[r2SCAN meta-GGA] Mg₂Au₃ (space group I4/mmm): shear modulus G = 29.9 GPa, Young's modulus E = 81.7 GPa, Poisson ratio (ν) = 0.37, ρ = 12.1 g/cc, bulk modulus B = 100 GPa, universal anisotropic index = 5.0